C14H13N3O3S in P21; r2SCAN+rVV10; ΔEf -0.2 eV/atom